Simulation summary

* ordered InGa0.5Al0.5O3 [Cm], +3% biaxial strain in the (001) plane: LDA electron effective mass m* 0.22 m_0
* In5GaSe6, 2D form, +0.75% biaxial strain in its plane: r2SCAN electron effective mass m* 0.19 m_0